DFT results

Formula; Space group; Functional; Remark; Result
osmium technetium oxide (OsTcO₆); P4/mmm; PET-OMat-S (machine-learned potential); without LO-TO splitting; top zone-centre optical mode 810 cm⁻¹
chromium iron silicide (Cr₃FeSi₄); R3; MACE-MPA-0 (machine-learned potential); -; "Voigt–Reuss–Hill shear modulus 106.2 GPa; polycrystalline Young's modulus (Hill) 263.1 GPa; single-crystal elastic constant C11 323.3 GPa; single-crystal elastic constant C12 102.5 GPa; single-crystal elastic constant C13 98.25 GPa; single-crystal elastic constant C33 269.4 GPa"